Ga₂AsPSe₆Te₂ (space group #1)
functional: DFT-PBEsol
remark: doubtful: the cell and its end members may not have kept one structure
excess enthalpy over a mechanical mixture of P1 GaPSe₃Te and P1 GaAsSe₃Te: 22.35 meV atom⁻¹